Simulation summary

[RPBE//r2SCAN+rVV10] 5-coordinated surface site of GaF3 (01-12), reaction GaBr2* + F* + SiBr4(g) → GaBr3* + SiFBr3(g) at a top Ga atom (originally bonded to 5 F), 2.01 nm² cell (remark: not checked against measurements; a state may be metastable): reaction energy of the ligand's uptake = -0.55 eV
[r2SCAN-D4//ωB97X-D3(BJ)] gas-phase abstraction Pt(CH3)2(cod) + Br → Pt(cyclo[CH2CH2CHCHCH2CHCHCH])(CH3)2 + HBr, cod: 1,5-cyclooctadiene (remark: the same calculation in ωB97M-V missed its lab check on transition metals' reaction enthalpies): reaction enthalpy at 298 K = -14.4 kJ/mol
[DFT-HSE06] alpha-Si3N4 (P31c), Re-for-Si substitution (ReSi), on the 6c site with 4 N neighbours at a mean 1.74 Å: distance from the Re atom to its nearest neighbour, N (charge -4) = 1.80 Å, displacement of the Re atom from the lattice site (charge -4) = 1.01 Å, displacement of the Re atom from the lattice site (charge -5) = 0.92 Å
[RPBE//rev-vdW-DF2] surface reaction Ni(CO)4_ads → Ni(CO)3_ads + CO_ads at the Al/Ni-terminated (110) surface of NiAl (remark: no saddle was found on the path): energy of the proposed path's top above the adsorbed reactant = 0.00 eV, energy of the proposed path's top relative to the gas-phase reactant = -0.39 eV
[G0W0@ωB97X-D3(BJ)//ωB97X-D3(BJ)] gaseous PtF(acac), name: (acetylacetonato)fluoroplatinum (remark: not checked against measurements): binding energy of occupied level 13 (counted from the highest, with levels of like energy grouped) = 14.5 eV, binding energy of occupied level 14 (counted from the highest, with levels of like energy grouped) = 14.9 eV, binding energy of occupied level 15 (counted from the highest, with levels of like energy grouped) = 15.0 eV, binding energy of occupied level 16 (counted from the highest, with levels of like energy grouped) = 15.4 eV, binding energy of occupied level 17 (counted from the highest, with levels of like energy grouped) = 15.6 eV, binding energy of occupied level 18 (counted from the highest, with levels of like energy grouped) = 16.0 eV
[rev-vdW-DF2] SiH3Cl* → SiH3* + Cl* elementary reaction on Si-terminated CoSi2 ((111) facet) with 4.0 cyclopentadienyl groups per nm² preadsorbed, 1.49 nm² cell (remark: the layer has a lower arrangement that the search missed; a structure isn't fully relaxed; a lower path, on which other bonds change too, may exist; the barrier may be too low, as DFT didn't follow the whole path): Si-Cl distance in the transition state (breaking bond) = 3.64 Å, magnitude of the transition state's imaginary frequency (rigid slab) = 61 cm-1, net Bader charge on the adsorbate in the transition state = -0.69 e, zero-point correction to the forward barrier = -0.11 eV
[r2SCAN-D4//ωB97X-D3(BJ)] reactant complex of the gas-phase abstraction Pt(acac)2 + NH2 → Pt(CH3C(O)CHC(CH2)O)(acac) + NH3, doublet; acac: acetylacetonate (remark: not checked against measurements): enthalpy at 298 K relative to the separated reactants = -15.5 kJ/mol
[rev-vdW-DF2] F atom transfer from adsorbed SiF3N(CH3)2 to the Si-terminated Mo5Si3(110) surface, leaving SiF2N(CH3)2* (remark: this method missed its lab check): activation barrier from the adsorbed reactant = 0.71 eV, energy of the transition state relative to the gas-phase reactant = 0.25 eV
[HSE06 ΔSCF on r2SCAN geometries] amorphous In-Ga-Zn oxide (In:Ga:Zn = 2:3:1), Ga atom (neighbours O at 1.80, 1.88 and 1.92 Å; H at 1.63 Å; nearest metal In at 2.97 Å; 1.63 Å from the defect) at interstitial H (charge -1; as H on metal; nearest metals Ga at 1.6 Å, In at 2.0 Å, Zn at 3.0 Å, Ga at 3.1 Å and In at 3.5 Å) (remark: not checked against measurements; a learned potential made the glass; usually not the lowest form at this charge; includes a lasting rearrangement of the glass; without the cell's charged background, about 0.2 eV higher per unit of positive charge): core-level Ga 2p binding-energy shift (relative to its element's mean in the defect-free film) = -0.48 eV
[r2SCAN-D4/SMD//B3LYP-D4] Si-Si bond oxidation of SiF3-Si(GeH3)3 (SiGe cluster model) by peracetic acid in aqueous solution, 3 further explicit waters, etchant at 1 mol/L, multistep oxidation (remark: this method missed its lab check): Gibbs energy barrier at 25 °C (largest rise from the reactants or any minimum reached first) = 33.2 kJ/mol, log10 of the Eyring rate per bond in s⁻¹ (25 °C, 1 mol/L of etchant) = 7.0
[HSE06 ΔSCF on r2SCAN+rVV10 geometries] surface-fluorinated (-111)-oriented monoclinic HfO2 (fluorine areal density 18.3 nm⁻²), N atom (bonded to 2 H and N, and to Hf of the surface; donating an H bond to F; one of 2 alike) of intact adsorbed N2H4, coverage 0.76 per nm² (remark: not checked against measurements; the surface is metastable, as it has a lower form; a bond of the surface opens): core-level N 1s binding-energy shift (relative to N bonded to 2 H and N in gaseous N2H4) = 1.94 eV
[optB88-vdW//rev-vdW-DF2] reaction Ti(CH3)Cl3* + H* → TiCl3* + CH4* on Al-terminated Al3Ti(110) precovered with 17.1 H per nm², 1.4 nm² cell (remark: the same calculation in rev-vdW-DF2 missed its lab check on clean surfaces' barriers; the layer rearranges into a higher form than its reference, and a lower one may exist; the search may have missed a lower arrangement of the layer; it binds differently on the clean surface): energy of the transition state less that on the clean surface, both relative to the gas = 0.93 eV
[harmonic transition-state theory on RPBE//rev-vdW-DF2] the reaction cyclo[C(CF3)CHC(CF3)OSiHO]* → SiHOC(CF3)(CHC(CF3)(O))* on Ir(111): log10 of the forward rate constant in s⁻¹ (200 °C) = 4.6, log10 of the forward rate constant in s⁻¹ (300 °C) = 6.0, log10 of the forward rate constant in s⁻¹ (400 °C) = 7.0, log10 of the backward rate constant in s⁻¹ (300 °C) = 11.6
[DFT-r2SCAN] monoclinic ZrO2 (P21/c), Ga on Zr's site next to Ti on Zr's site, charge -1 (remark: such values missed their lab check): initial-state O 1s binding-energy shift from the perfect crystal (one atom 1.0 Å from the defect's centre) = -0.33 eV, initial-state O 1s binding-energy shift from the perfect crystal (one atom 2.1 Å from the defect's centre) = 0.00 eV, initial-state O 1s binding-energy shift from the perfect crystal (one atom 2.2 Å from the defect's centre) = -0.24 eV, initial-state O 1s binding-energy shift from the perfect crystal (one atom 2.4 Å from the defect's centre) = -0.30 eV, initial-state O 1s binding-energy shift from the perfect crystal (one atom 2.7 Å from the defect's centre) = -0.22 eV, initial-state O 1s binding-energy shift from the perfect crystal (mean over 2 atoms 2.9 Å from the defect's centre) = -0.29 eV
[DFT-HSE06] wurtzite AlN (P63mc), Hf on Al's site, charge 0, spin 1/2, about Cs symmetry, nucleus: Al with 4 N at 1.87 to 1.89 Å, 3.26 Å from the atom with the most spin: quadrupole coupling eQVzz/h of ²⁷Al = 1.43 MHz, field-gradient asymmetry η = 0.30, net spin on the atom (in its Voronoi cell) = 0.010 electrons, net s spin on the atom (in its PAW sphere) = 0.004 electrons, net p spin on the atom (in its PAW sphere) = 0.004 electrons, net d spin on the atom (in its PAW sphere) = 0.001 electrons
[r2SCAN+rVV10] (100) surface of β-ZrF4, ligand transfer F* + HBr → Br* + HF, which hands Br to a top Zr atom (originally bonded to 6 F), 1.54 nm² cell (remark: not checked against measurements): adsorption energy before reaction (negative if bound) = -0.64 eV, reaction energy (from the separated reactants to the separated products) = 0.24 eV, reaction energy (from the separated reactants to the adsorbed products, before desorption) = -0.30 eV, desorption energy of the gaseous product = 0.54 eV
[r2SCAN+rVV10] Bi3SbTe6 (R-3m), K interstitial (K(i)), an ordered alloy: Bader charge of the K atom (defect charge +1) = 0.71 e
[DFT-HSE06] rhombohedral perovskite LaAlO3, Ca-for-Al substitution (CaAl) (remark: a charge may not be stable; not checked against measurements): emission width at 300 K (electron capture at charge 0) = 0.78 eV
[DFT-r2SCAN] amorphous In-Zn oxide (In:Zn = 1:1), O atom (bonded to 2 In and 2 Zn; 2.59 Å from the defect) at interstitial H (charge -1; as H on metal; nearest metals Zn at 1.7 Å, Zn at 1.7 Å, Zn at 2.1 Å, In at 3.4 Å and Zn at 3.5 Å) (remark: such values missed their lab check; a learned potential made the glass; usually not the lowest form at this charge; includes a lasting rearrangement of the glass): quadrupole coupling C_Q of ¹⁷O = -3.33 MHz, field-gradient asymmetry η = 0.19
[RPBE//rev-vdW-DF2] NH2 adsorbed on a silicon-terminated NbSi2(10-12) slab precovered with 5.9 nitrogen atoms per nm², 1.53 nm² cell (remark: the same calculation in rev-vdW-DF2 missed its lab check on clean surfaces; the surface itself rearranges; the layer has a lower arrangement that the search missed): formation energy (against NH3(g) and H2(g)) = -0.71 eV, change in adsorption energy from the clean surface (positive if weaker) = 0.09 eV
[LDA on r2SCAN+rVV10 geometries] hexagonal wurtzite Ga0.67Sc0.33N(0001) slab between the Hf-terminated (111) surfaces of two HfN electrodes shorted together, 8 cation planes thick, ordered alloy with zigzag chains of the rarer cation, rock-salt HfN strained to fit the film, single domain (remark: the same calculation in r2SCAN+rVV10 missed its lab check; an interface reacted; sensitive to the k-mesh; includes any change in the interface's bonding): change in the electron barrier on polarization switching (pointing away from the electrode minus toward it) = 0.26 eV
[r2SCAN on r2SCAN+rVV10 geometries] a free-standing (001) film of 6 cation layers cut from polar orthorhombic (Pca21) ZrO2, polar axis c, 1×2 cell, with 2 × (OH⁻ added on the positive face and H⁺ added on the negative face), doped with 1 Ce for Zr per 53 Å² cell, dopants in the outermost cation layer at the polarization's negative face (remark: the same calculation in r2SCAN+rVV10 missed its lab check): segregation energy from the film's middle (negative if favorable) = -0.643 eV per Ce
[HSE06 ΔSCF on r2SCAN+rVV10 geometries] clean Cu2O(111), C atom (bonded to H and 2 O) of intact adsorbed HCOOH, coverage 0.81 per nm² (remark: not checked against measurements; another termination may be more stable; the surface is metastable, as it has a lower form; partly dissociated, with a bond stretched by over 18%; includes a rearrangement of the slab; less sure, as electrons probably drifted into a level that the hole pulls down): core-level C 1s binding-energy shift (relative to C bonded to H and 2 O in gaseous HCOOH) = -2.22 eV
[DFT-r2SCAN] a-GaZnO (Ga:Zn = 5:1), Zn atom (bonded to 4 O; 3.94 Å from the defect) at interstitial H (charge -1; as a hydroxyl; nearest metals Ga at 2.4 Å, Ga at 2.5 Å, Ga at 2.9 Å, Ga at 3.0 Å and Ga at 3.2 Å) (remark: not checked against measurements; a learned potential made the glass; metals trap two of the electrons; includes a lasting rearrangement of the glass; without the cell's charged background, about 0.2 eV higher per unit of positive charge; with the core hole its sign may differ): initial-state Zn 1s binding-energy shift (relative to its element's mean in the defect-free film) = 0.03 eV, initial-state Zn 1s binding-energy shift (relative to the same atom without the defect) = -0.11 eV